Calculations on Si on C's site next to interstitial C in 4H-SiC [P63mc] (4H polytype, charge +1, spin 1/2, on the quasi-cubic site of C, about Cs symmetry, nucleus: Si with 4 C at 1.85 to 1.88 Å, 2.76 Å from the atom with the most spin, mean of 2 alike) with DD-PBE0 on HSE06 geometries (remark: this charge is never the stable one) yield a net spin on the atom (in its Voronoi cell) of 0.040 electrons.
With RPBE//rev-vdW-DF2, we obtain for AlCpCl2 adsorbed on Al-terminated Ni2Al3(10-11) (remark: the same calculation in rev-vdW-DF2 missed its lab check on binding energies) a harmonic free energy of adsorption at 10 Pa (200 °C) of -0.19 eV, a harmonic free energy of adsorption at 10 Pa (300 °C) of 0.06 eV and a harmonic free energy of adsorption at 10 Pa (400 °C) of 0.31 eV.
With PBEsol ΔSCF on r2SCAN+rVV10 geometries, we obtain for an F atom (bonded to Si; one of 2 alike) of intact adsorbed SiF2 on (2×2)-O/Ru(0001) (0.25 ML, hcp hollow) (θ = 0.99 nm⁻²) (remark: not checked against measurements; a bond of the surface opens) a core-level F 1s binding-energy shift (relative to F bonded to Si in gaseous SiF2, after adding the adsorbate-free surface's work function) of -2.82 eV.
Calculations on a Ga atom (bonded to 5 O; 4.00 Å from the defect) at interstitial H (charge +1; as a hydroxyl; nearest metals Ga at 2.4 Å, Ga at 2.5 Å, Ga at 2.7 Å, Ga at 3.0 Å and Ga at 3.5 Å) in amorphous Ga2O3 with r2SCAN (remark: not checked against measurements; a learned potential made the glass; includes a lasting rearrangement of the glass; without the cell's charged background, about 0.2 eV higher per unit of positive charge; with the core hole its sign may differ) yield an initial-state Ga 1s binding-energy shift (relative to its element's mean in the defect-free film) of -0.30 eV and an initial-state Ga 1s binding-energy shift (relative to the same atom without the defect) of 0.06 eV.
With HSE06, we obtain for lanthanum-site silicon adjacent to a native oxygen interstitial in A-type La2O3 (net charge +2, electron spin 1/2, roughly Cs local symmetry) a net spin on all the La atoms of 0.01 electrons, a net spin on all the O atoms of 0.99 electrons and a net spin on all the Si atoms of 0.00 electrons.
Calculations on CH3N(C)CH2CH(CH3)O* → CH3N(C)CH2C(CH3)O* + H* on Ni(111) with rev-vdW-DF2 (remark: this method missed its lab check) yield an activation barrier from the adsorbed reactant of 1.06 eV.
Calculations on Al on Si's site next to As on Si's site in alpha-quartz SiO2 [P3221] (net spin 1 μB at charge -1 and 0 μB at charge -2) with r2SCAN (remark: one charge is never the lowest (negative U); the pair isn't bound at some charges; such energies were too low in their lab check) yield a vertical emission energy if radiative (electron capture at charge -1) of 0.31 eV, a vertical photoionization energy (electron release from charge -2) of 3.59 eV, a vertical emission energy if radiative (hole capture at charge -2) of 3.02 eV and a vertical photoionization energy (hole release from charge -1) of 6.30 eV.
With PBEsol on HSE06 geometries, we obtain for oxygen-site carbon adjacent to zirconium-site germanium in monoclinic ZrO2 (charge -1, spin 1/2, on the O site with 4 Zr at a mean 2.21 Å, about C1 symmetry, nucleus: O with 3 Zr at 2.05 to 2.17 Å, 3.09 Å from the atom with the most spin) (remark: this charge is never the stable one) an isotropic ¹⁷O hyperfine coupling a of -5.17 MHz, an axial ¹⁷O hyperfine coupling b (A∥ = a + 2b) of -3.53 MHz, a quadrupole coupling eQVzz/h of ¹⁷O of -0.63 MHz and a net spin on the atom (in its Voronoi cell) of 0.027 electrons.
Calculations on a Ga dangling bond (backed by three N) with added SH near the interface of HfO2 on GaN(0001) (0.7 Å into the GaN from its (0001) gallium-face interface with HfO2 (interface 1)) with HSE06 (remark: one site in one model; its depth differs with its charge; this method missed its lab check) yield an isotropic S-33 hyperfine coupling of the atom with the most spin (charge state +1) of 47.9 MHz.
With LAK ΔSCF on r2SCAN geometries, we obtain for a Ti atom (bonded to 5 N at 1.94 to 2.14 Å and 1 O at 2.17 Å; bonded to the added O; 2.2 Å into the electrode from the electrode's other outer plane) at O on N's site (4.3 Å into the electrode from the electrode's outer plane) in a stack of amorphous Al2O3 sandwiched between TiN(001) electrodes with 5.2 additional O atoms/nm² (remark: atoms' shifts narrowly missed their lab check; one small model of the interface; the stack has a lower, rebuilt form) a core-level Ti 2p3/2 binding energy (from the Fermi level, calibrated to one measured line) of 455.22 eV and a core-level Ti 2p binding-energy shift (relative to the mean line inside the electrode without the defect) of 0.30 eV.
Calculations on a single-atom Al adsorbate on free-standing puckered SnS monolayer with HSE06 (remark: not checked against measurements) yield a binding energy of the free neutral atom to the sheet (positive if bound) of 1.59 eV.
With HSE06, we obtain for oxygen-site fluorine adjacent to oxygen-site nitrogen in zircon-type HfSiO4 (charge -1, spin 1/2, about Cs symmetry, nucleus: O with 1 Si at 1.66 Å and 2 Hf at 2.14 Å, 2.7 Å from the atom with the most spin) (remark: this charge is never the stable one) a net p spin on the atom (in its PAW sphere) of 0.049 electrons.